First-principles data

| compound | space group | case | functional | average nearest-neighbor distance ⟨dNN⟩ [Å] | geometric slab thickness excluding atomic radii [Å] | closest atom–atom distance [Å] |
|---|---|---|---|---|---|---|
| Ca3GaAl2Sb (100) surface | No. 44 | film thickness 4.3 Å | PBE | 2.845 | 3.587 | 2.454 |